Q: What does r²SCAN give for FePtPd2 in P3m1, No. 156 (parallel spin configuration)?
A: The computed band gap is 0.0 eV.

Q: What does GGA-PBEsol give for Ti2Al3InN6 in P1, No. 1 (remark: doubtful: the gap is so narrow that the bands may be crossed or inverted)?
A: The computed band gap is 0.1 eV.

Q: What does r2SCAN+D3(BJ) give for PdO2F5 in P1, No. 1 (-2.4% [001] uniaxial strain)?
A: The computed band gap is 0.0 eV.

Q: What does GGA-PBEsol give for KNaSr2Cl6 in R3, No. 146 (under biaxial strain of -0.8% in the (10-10) plane)?
A: The computed band gap is 5.3 eV.

Q: What does HSE give for InAl5P3Sb3 in P3m1, No. 156 (under biaxial strain of -1.6% in the (0001) plane) (remark: doubtful)?
A: The computed band gap is 0.2 eV.

Q: What does HSE give for BaSrLiRuO6 in F-43m?
A: The computed band gap is 0.0 eV.

Task: estimate the r2SCAN0 result for ZnMgSe2 in Cm, No. 8 (Cm ordering).
Answer: computed band gap 3.9 eV

Q: What does v2-sregTM give for TlAlO2 in Ima2, No. 46 (with the lattice vectors of TlGaO2)?
A: The computed band gap is 2.8 eV.

Q: What does LAK give for Zr4SiN5 in R-3m, No. 166?
A: The computed band gap is 0.0 eV.

Task: estimate the B1WC result for SnCdSe2 in P3m1, No. 156 (with the lattice vectors of PbCdSe2).
Answer: computed band gap 1.1 eV

Task: estimate the LDA result for RhSeBr in P3m1, No. 156 (with the lattice vectors of RhTeBr).
Answer: computed band gap 0.7 eV

Q: What does PBEsol+DMFT give for FeAlSn in I4mm, No. 107 (under biaxial strain of +1.5% in the (001) plane)?
A: The computed band gap is 0.0 eV.